Crystal & Space group & Method & Remark & Enthalpy of mixing ΔH$_{mix}$ from the P$\bar{4}$m2 end members TaNbCo$_2$Si$_2$ and TaNbCo$_2$Ge$_2$ [meV/atom] \\
\hline
TaNbCo2SiGe & I-4 & WC & doubtful: it includes the strain energy of another functional's geometry & -0.975 \\